DFT results

| Formula | Symmetry | Case | experimental value | Theory | Remark | Work function Φ [eV] |
|---|---|---|---|---|---|---|
| Sr$_{6}$RhSb$_{2}$ | - | thin (10$\bar{1}$0)-oriented layer, slab thickness of about 8 Å, surface indexed in the ordered cell | - | PBEsol | - | 2.62 |
| Ir$_{3}$B$_{2}$(010) | Fdd2 | t$_{film}$ = 9.0 Å | - | r²SCAN | - | 5.20 |
| Ti$_{2}$MoMn$_{3}$(110) | P4/mmm | t$_{film}$ = 8.3 Å | - | WC | - | 4.27 |
| Ta$_{2}$Au(100) | Fmmm | t$_{film}$ = 9.1 Å | - | rev-vdW-DF2 | - | 4.46 |
| LaAg$_{2}$Zn$_{2}$ | - | thin (100)-oriented layer, around 8 Å in thickness, indices relative to the ordered structure's axes, outermost Ag exchanged for Hg | - | r²SCAN | - | 3.68 |
| bcc iron(110) | - | t$_{film}$ = 7.9 Å | work function 5 eV (single crystal, (110) face) | r²SCAN | - | 4.88 |
| YGa$_{3}$Al$_{2}$(11$\bar{2}$0) | P$\bar{3}$m1 | t$_{film}$ = 4.5 Å | - | HSE06 | doubtful | 4.09 |
| Pd5In2Ge | Pbam | (100) surface, 14.0 Å film | - | r²SCAN | - | 4.39 |
| ZrNb$_{2}$Te$_{6}$ | C2/m | 2D sheet, layer count 2 | - | HLE17 | - | 5.96 |
| B35 iron germanide(10$\bar{1}$1) | - | t$_{film}$ = 7.7 Å | - | PBEsol | - | 4.78 |
| Pd$_{3}$Ni(100) | I4/mmm | t$_{film}$ = 3.8 Å | - | PBEsol | - | 5.10 |
| ScZrRuCo(110) | F$\bar{4}$3m | t$_{film}$ = 8.9 Å | - | r2SCAN+rVV10 | - | 4.23 |